Simulation summary

| crystal | system | theory | remark | ΔE_uptake of the ligand [eV] |
|---|---|---|---|---|
| F-terminated bixbyite In2O3(111) (3.4 F nm⁻²) | reaction In* + PMe3(g) → In(PMe3)* at a top In atom (originally bonded to 3 O and 3 F), A = 1.78 nm² per surface cell | r2SCAN+rVV10 | not checked against measurements; a state may be metastable | -1.35 |
| GaN(0001), with three Cl for every four top Ga atoms | reaction Ga(hfac)* + Cl* + Hhfac(g) → Ga(hfac)2* + HCl(g) at a top Ga atom (originally bonded to 3 N and 2 Cl), A = 1.05 nm² per surface cell | RPBE//r2SCAN+rVV10 | not checked against measurements; a state may be metastable; crowded by its periodic images; the polar slab has an unscreened field | 1.89 |
| NiCl2 (10-14) | reaction Ni* + PF3(g) → Ni(PF3)* at a top Ni atom (originally bonded to 5 Cl), A = 1.44 nm² per surface cell | r2SCAN+rVV10 | not checked against measurements | -0.83 |
| m-HfO2(-111) fluorinated to 18.3 F per nm² | reaction HfCl* + F* + HCl(g) → HfCl2* + HF(g) at a top Hf atom (originally bonded to already come out onto the surface, 6.3 Å from its site, and has 6 F), on a reconstructed surface, cell area 1.31 nm² | r2SCAN+rVV10 | not checked against measurements; the surface has many rebuilt forms, and lower ones may exist; the surface is metastable, as it has a lower form | 0.25 |
| bare bixbyite Y2O3(111) | reaction Y* + Hhfac(g) → Y(hfac)* + H* (on O) at a top Y atom (originally bonded to 5 O), 1.94 nm² cell | HSE06-D3(BJ)//r2SCAN+rVV10 | not checked against measurements; a state may be metastable | -3.53 |
| α-AlF3(01-12) with a single AlF3 ad-unit | reaction Al* + F* + H2(g) → AlH* + HF(g) at the added Al atom (originally bonded to 5 F), A = 1.92 nm² per surface cell | HSE06-D3(BJ)//r2SCAN+rVV10 | not checked against measurements | 1.55 |
| ZrF4 in the amorphous phase | reaction Zr* + F* + Sn(acac)2(g) → Zr(acac)* + SnF(acac)(g) at a top Zr atom (originally bonded to 6 F), A = 1.39 nm² per surface cell | HSE06-D3(BJ)//r2SCAN+rVV10 | not checked against measurements; one site of one small amorphous model | -0.94 |
| amorphous HfF4 | reaction Hf(acac)* + F* + Hacac(g) → Hf(acac)2* + HF(g) at a top Hf atom (originally bonded to 6 F), 1.39 nm² cell | rev-vdW-DF2//r2SCAN+rVV10 | not checked against measurements; a state may be metastable; one site of one small amorphous model | -0.08 |
| YF3 (010) | reaction YCl2* + F* + SiCl4(g) → YCl3* + SiFCl3(g) at a top Y atom (originally bonded to 8 F), A = 1.66 nm² per surface cell | HSE06-D3(BJ)//r2SCAN+rVV10 | not checked against measurements | -0.41 |
| m-HfO2(-111) fluorinated to 18.3 F per nm² | reaction Hf(NH2)2* + F* + NH3(g) → Hf(NH2)3* + HF(g) at a top Hf atom (originally bonded to already come out onto the surface, 6.3 Å from its site, and has 6 F), on a reconstructed surface, cell area 1.31 nm² | HSE06-D3(BJ)//r2SCAN+rVV10 | not checked against measurements; the surface has many rebuilt forms, and lower ones may exist; the surface is metastable, as it has a lower form | 0.54 |
| m-ZrO2(-111) fluorinated to 18.0 F per nm² | reaction Zr* + F* + HBr(g) → ZrBr* + HF(g) at a top Zr atom (originally bonded to already come out onto the surface, 6.4 Å from its site, and has 6 F), on a reconstructed surface, cell area 1.33 nm² | HSE06-D3(BJ)//r2SCAN+rVV10 | not checked against measurements; a state may be metastable; the surface has many rebuilt forms, and lower ones may exist; the surface is metastable, as it has a lower form | 0.10 |
| AlOF in the amorphous phase | reaction Al(CH3)* + F* + Al(CH3)3(g) → Al(CH3)2* + AlF(CH3)2(g) at a top Al atom (originally bonded to 4 F and 2 O), on a reconstructed surface, cell area 1.39 nm² | ωB97M-V//r2SCAN+rVV10 | not checked against measurements; a state may be metastable; one site of one small amorphous model | 0.80 |
| HfF4 (100) | reaction Hf(HCOO)3* + F* + HCOOH(g) → Hf(HCOO)4* + HF(g) at a top Hf atom (originally bonded to 6 F), A = 1.52 nm² per surface cell | HSE06-D3(BJ)//r2SCAN+rVV10 | not checked against measurements; a state may be metastable | 0.79 |
| fluorinated α-Al2O3(0001), with 15.3 F per nm² | reaction Al(C2H5)2* + F* + C2H6(g) → Al(C2H5)3* + HF(g) at a top Al atom (originally bonded to 3 O and 3 F), 1.37 nm² cell | HSE06-D3(BJ)//r2SCAN+rVV10 | not checked against measurements | 3.11 |
| clean (010)-oriented β-Ga2O3 slab | reaction Ga(HCOO)2* + HCOOH(g) → Ga(HCOO)3* + H* (on O) at a top Ga atom (originally bonded to 3 O), A = 1.37 nm² per surface cell | r2SCAN+rVV10 | not checked against measurements; a state may be metastable; the surface is metastable, as it has a lower form | -2.10 |
| ZnF2(110) | reaction Zn* + F* + Hacac(g) → Zn(acac)* + HF(g) at a top Zn atom (originally bonded to 5 F), 1.65 nm² cell | RPBE//r2SCAN+rVV10 | not checked against measurements | 0.48 |
| clean rutile GeO2(110) surface | reaction Ge* + HCOOH(g) → Ge(HCOO)* + H* (on O) at a top Ge atom (originally bonded to 5 O), A = 1.43 nm² per surface cell | r2SCAN+rVV10 | not checked against measurements; sensitive to the slab's thickness | -2.57 |
| bare wurtzite ZnO(10-10) | reaction ZnCl2(CO)* + CO(g) → ZnCl2(CO)2* at a top Zn atom (originally bonded to 3 O), 1.34 nm² cell | r2SCAN+rVV10 | not checked against measurements; a state may be metastable | -0.30 |
| LaF3 (0001) | reaction LaI* + F* + HI(g) → LaI2* + HF(g) at a top La atom (originally bonded to 9 F), A = 1.33 nm² per surface cell | RPBE//r2SCAN+rVV10 | not checked against measurements | 0.21 |
| SnO2(110) (rutile, fluorinated, F coverage 9.3 nm⁻²) | reaction SnCl3* + F* + HCl(g) → SnCl4* + HF(g) at a top Sn atom (originally bonded to 5 O and 1 F), A = 1.29 nm² per surface cell | ωB97M-V//r2SCAN+rVV10 | not checked against measurements; a state may be metastable; sensitive to the slab's thickness; the last uptake includes an O atom's return to its site | 0.67 |
| δ-ZnCl2(100) | reaction Zn* + Cl* + CH4(g) → Zn(CH3)* + HCl(g) at a top Zn atom (originally bonded to 4 Cl), 1.82 nm² cell | HSE06-D3(BJ)//r2SCAN+rVV10 | not checked against measurements; a state may be metastable | 2.21 |
| MgCl2 (10-14) | reaction Mg(acac)* + Cl* + Hacac(g) → Mg(acac)2* + HCl(g) at a top Mg atom (originally bonded to 5 Cl), A = 1.56 nm² per surface cell | RPBE//r2SCAN+rVV10 | not checked against measurements | 0.62 |
| fluorinated anatase TiO2(101) with an F coverage of 10.3 nm⁻² | reaction Ti(hfac)2* + F* + Hhfac(g) → Ti(hfac)3* + HF(g) at a top Ti atom (originally bonded to 4 O and 2 F), A = 1.16 nm² per surface cell | rev-vdW-DF2//r2SCAN+rVV10 | not checked against measurements; a state may be metastable; crowded by its periodic images; the last uptake includes an O atom's return to its site | 0.48 |
| fivefold site on the (01-12) surface of GaF3 | reaction Ga(NH3)* + NH3(g) → Ga(NH3)2* at a top Ga atom (originally bonded to 5 F), A = 2.01 nm² per surface cell | HSE06-D3(BJ)//r2SCAN+rVV10 | not checked against measurements; a state may be metastable | -0.23 |